| formula | case | functional | remark | result |
|---|---|---|---|---|
| gaseous S(NMe2)2 | name: bis(dimethylamido)sulfur | ωB97M-V//ωB97X-D3(BJ) | not checked against measurements; the ion is at best metastable | adiabatic electron affinity (AEA) with the anion as a loose complex of fragments -0.45 eV; vertical photodetachment energy of the anion (loosely associated fragments) 2.07 eV |
| gaseous Mo(PMe3) | name: (trimethylphosphine)molybdenum | B2GP-PLYP-D3(BJ)//ωB97X-D3(BJ) | not checked against measurements; a ground state's spin is unsure | adiabatic electron affinity (AEA) with the anion as a loose complex of fragments 0.24 eV |
| gaseous Mo(MeCp)(CO)2 | name: dicarbonyl(methylcyclopentadienyl)molybdenum | PBE0-D3(BJ)//ωB97X-D3(BJ) | - | EA_adiab 1.56 eV |
| gaseous GeCl2(CO) | name: carbonyldichlorogermanium | B2GP-PLYP-D3(BJ)//ωB97X-D3(BJ) | not checked against measurements | adiabatic electron affinity (AEA) with the anion as a loose complex of fragments 1.38 eV; vertical photodetachment energy of the anion (loosely associated fragments) 1.68 eV |
| gaseous Ge(dmae)2 | name: bis(2-dimethylaminoethoxo)germanium | ωB97M-V//ωB97X-D3(BJ) | not checked against measurements; the ion is at best metastable | adiabatic electron affinity (rearranged anion) -0.62 eV; VDE (rearranged anion) 0.69 eV |
| gaseous CrO2F | name: fluorodioxochromium | B2GP-PLYP-D3(BJ)//ωB97X-D3(BJ) | not checked against measurements; the double hybrid and the other functionals disagree; spin-contaminated; this method's vertical and adiabatic electronic energies are in an impossible order, so at least one is poor | EA_adiab 4.66 eV |
| gaseous CuCl2 | name: copper dichloride | ωB97M-V//ωB97X-D3(BJ) | the double hybrid and the other functionals disagree | EA_adiab 4.20 eV |
| gaseous Co2(CO)8 | name: dicobalt octacarbonyl | B2GP-PLYP-D3(BJ)//ωB97X-D3(BJ) | not checked against measurements; the double hybrid and the other functionals disagree | EA_adiab 0.06 eV |